Cd30Hg4Te (space group #143)
functional: r2SCAN+rVV10
crystal density: 9.04 g/cm³
energy above the lowest-energy combination of other phases: 27 meV per atom
E_coh: 1.30 eV/atom
electronic density of states at the Fermi level N(E_F): 0.23 per eV per atom